DFT results

the reaction CH3C(C)C(CH2)CH2* → CH2CCH2* + CH3CC* on Al-terminated RuAl(100) by RPBE//rev-vdW-DF2 -> ETS − EIS, with the adsorbed reactant as initial state 1.46 eV
the reaction Ta(N(CH3)2)3(NH)* → Ta(HN(CH3)2)(N(CH3)2)2N* on N-terminated ε-TaN(10-11) by RPBE//rev-vdW-DF2 -> ETS − EIS, with the adsorbed reactant as initial state 1.28 eV
CH2C(C)C(CH2)CH2* → CH2C(C)C(CH)CH2* + H* on Ru(10-15) by optB88-vdW//rev-vdW-DF2 (remark: the same calculation in rev-vdW-DF2 missed its lab check) -> ETS − EIS, with the adsorbed reactant as initial state 1.00 eV
the reaction SiF2CH3* → CH3* + SiF2* on Si-terminated NbSi2(10-12) by rev-vdW-DF2 (remark: this method missed its lab check) -> ETS − EIS, with the adsorbed reactant as initial state 0.85 eV
CH3CH2C* → CH3CHC* + H* on Pt(111) by rev-vdW-DF2 (remark: this method missed its lab check) -> ETS − EIS, with the adsorbed reactant as initial state 0.97 eV
the reaction CH3CH* → CH3* + CH* on Si-terminated TiSi(210) (axes b < c < a) by r²SCAN+rVV10//rev-vdW-DF2 (remark: the same calculation in rev-vdW-DF2 missed its lab check) -> ETS − EIS, with the adsorbed reactant as initial state 1.76 eV
CH2C(O)N* dissociation into CH2* and NCO* on Cu(111) by rev-vdW-DF2 (remark: this method missed its lab check) -> ETS − EIS, with the adsorbed reactant as initial state 0.78 eV
Zn–Br bond scission of ZnBr* to Zn* + Br* over Mo(110) by r²SCAN+rVV10//rev-vdW-DF2 (remark: the same calculation in rev-vdW-DF2 missed its lab check) -> ETS − EIS, with the adsorbed reactant as initial state 0.09 eV
the reaction cyclo[C(C)CCHCHCH]* → CHCHCHC(C)C* on Ni/Si-terminated NiSi(111) by r²SCAN+rVV10//rev-vdW-DF2 (remark: the same calculation in rev-vdW-DF2 missed its lab check; the surface itself rearranges) -> ETS − EIS, with the adsorbed reactant as initial state 1.95 eV
Al(CH3)F(a) → AlF(a) + CH3(a) at the Al-terminated Al3Ti(110) surface by optB88-vdW//rev-vdW-DF2 (remark: the same calculation in rev-vdW-DF2 missed its lab check; the top lies below the separated reactants or products) -> ETS − EIS, with the adsorbed reactant as initial state 0.54 eV
SiH2F2(a) → SiH2F(a) + F(a) on the Si-terminated (110) face of Mo3Si by rev-vdW-DF2 (remark: this method missed its lab check) -> ETS − EIS, with the adsorbed reactant as initial state 0.68 eV, transition-state energy relative to the gas-phase reactant -0.78 eV
the reaction Rh(CH2CHCH2)(CO)2* → Rh(CO)2* + CH2CHCH2* on Rh(111) by optB88-vdW//rev-vdW-DF2 (remark: the same calculation in rev-vdW-DF2 missed its lab check; DFT didn't follow the whole path) -> ETS − EIS, with the adsorbed reactant as initial state 0.61 eV, transition-state energy relative to the gas-phase reactant -2.64 eV
scission of surface-bound Hf(NH)Br2 into surface-bound HfBr2 and NH on the Hf/N termination of HfN(100) by optB88-vdW//rev-vdW-DF2 (remark: the same calculation in rev-vdW-DF2 missed its lab check; the program warned about an electronic state) -> ETS − EIS, with the adsorbed reactant as initial state 2.02 eV
the reaction cyclo[CH(SiH)CHCHCHCH]* → (Cp)* + SiH* on Si-terminated NiSi2(111) by RPBE//rev-vdW-DF2 -> ETS − EIS, with the adsorbed reactant as initial state 0.34 eV
the reaction CH3Cl* → CH3* + Cl* on Si/Ti-terminated C54-TiSi2(131) (axes a < b < c) by RPBE//rev-vdW-DF2 -> ETS − EIS, with the adsorbed reactant as initial state 0.55 eV, transition-state energy relative to the gas-phase reactant 0.19 eV
CH2C(O)O* → CHC(O)O* + H* on Ir(111) by RPBE//rev-vdW-DF2 -> ETS − EIS, with the adsorbed reactant as initial state 0.45 eV
the reaction AlH(CH3)2* → AlH(CH3)* + CH3* on Al-terminated θ-CuAl2(001) precovered with 15.7 Al per nm², 1.46 nm² cell by r²SCAN+rVV10//rev-vdW-DF2 (remark: the same calculation in rev-vdW-DF2 missed its lab check on clean surfaces' barriers) -> ETS − EIS, with the adsorbed reactant as initial state 0.35 eV, activation barrier for the back reaction starting from separately adsorbed products 0.54 eV, transition-state energy relative to the gas-phase reactant -1.25 eV, change in transition-state energy from the clean surface, with both energies relative to the gas 0.36 eV
reaction Al(N(CH3)2)3* → Al(N(CH3)2)2* + N(CH3)2* on Al-terminated Al3Ta(110) by RPBE//rev-vdW-DF2 -> ETS − EIS, with the adsorbed reactant as initial state 0.76 eV, transition-state energy relative to the gas-phase reactant -0.40 eV
N(CH3)2(a) → CH3NCH2(a) + H(a) on Al3Sc(111)-Al/Sc by RPBE//rev-vdW-DF2 -> ETS − EIS, with the adsorbed reactant as initial state 0.92 eV
SiCl3OH* ⟶ SiCl2OH* + Cl* dissociation on the mixed Ru/Si-terminated (110) facet of RuSi (CsCl type) by RPBE//rev-vdW-DF2 (remark: the reactant is unbound in this method, so this means little) -> ETS − EIS, with the adsorbed reactant as initial state 0.91 eV
the reaction Al(N(CH3)2)(CH3)* → Al(N(CH3)2)* + CH3* on Al-terminated γ-TiAl(110) by RPBE//rev-vdW-DF2 (remark: only an estimate, as no saddle converged) -> ETS − EIS, with the adsorbed reactant as initial state 0.89 eV
SiI2OC(CH3)(CHC(CH3)(O))(a) → SiIOC(CH3)(CHC(CH3)(O))(a) + I(a) on CoSi (100) with Co/Si termination by rev-vdW-DF2 (remark: this method missed its lab check; an adsorbate has partly split; only an estimate, as no saddle converged) -> ETS − EIS, with the adsorbed reactant as initial state 0.10 eV
the reaction SiHCl2* → SiCl2* + H* on Si-terminated PtSi(011) (axes b < a < c) by r²SCAN+rVV10//rev-vdW-DF2 (remark: the same calculation in rev-vdW-DF2 missed its lab check) -> ETS − EIS, with the adsorbed reactant as initial state 0.63 eV
decomposition of adsorbed Mo(NH)F2 to adsorbed MoF2 and NH over the Mo/N-terminated (001) surface of β-Mo2N by optB88-vdW//rev-vdW-DF2 (remark: the same calculation in rev-vdW-DF2 missed its lab check) -> ETS − EIS, with the adsorbed reactant as initial state 1.17 eV
surface reaction Al(C2H5)2(acac)(ads) → Al(C2H5)2(ads) + acac(ads) on Al/Ni-terminated NiAl(110), acac: acetylacetonate by rev-vdW-DF2 (remark: this method missed its lab check; DFT didn't follow the whole path) -> ETS − EIS, with the adsorbed reactant as initial state 1.15 eV, transition-state energy relative to the gas-phase reactant 0.08 eV
SiBrI* dissociation to SiI* + Br* over the hexagonal MoSi2(10-11) surface with Si termination by rev-vdW-DF2 (remark: this method missed its lab check; the surface itself rearranges) -> ETS − EIS, with the adsorbed reactant as initial state 0.17 eV
CH3I* ⟶ CH3* + I* at the Ni-terminated (100) facet of δ-phase Ni2Si (lattice constants b < a < c) by optB88-vdW//rev-vdW-DF2 (remark: the same calculation in rev-vdW-DF2 missed its lab check) -> ETS − EIS, with the adsorbed reactant as initial state 0.48 eV, transition-state energy relative to the gas-phase reactant -0.63 eV
reaction SiO* → O* + Si* on Si-terminated MnP-type RhSi(011) (axes b < a < c) by optB88-vdW//rev-vdW-DF2 (remark: the same calculation in rev-vdW-DF2 missed its lab check) -> ETS − EIS, with the adsorbed reactant as initial state 1.28 eV, transition-state energy relative to the gas-phase reactant -1.65 eV
decomposition of the HF adsorbate to F and H adatoms on mixed Al/Rh-terminated RhAl(110) by optB88-vdW//rev-vdW-DF2 (remark: the same calculation in rev-vdW-DF2 missed its lab check) -> ETS − EIS, with the adsorbed reactant as initial state 0.09 eV, transition-state energy relative to the gas-phase reactant -0.16 eV
SiH2CH3* dissociation into CH3* and SiH2* on W(110) by optB88-vdW//rev-vdW-DF2 (remark: the same calculation in rev-vdW-DF2 missed its lab check) -> ETS − EIS, with the adsorbed reactant as initial state 1.05 eV
CH2CCHC* → CHCCHC* + H* on Co(0001) by r²SCAN+rVV10//rev-vdW-DF2 (remark: the same calculation in rev-vdW-DF2 missed its lab check) -> ETS − EIS, with the adsorbed reactant as initial state 0.31 eV
CHNH2(a) → CNH2(a) + H(a) on TiN(100)-N/Ti by RPBE//rev-vdW-DF2 -> ETS − EIS, with the adsorbed reactant as initial state 1.38 eV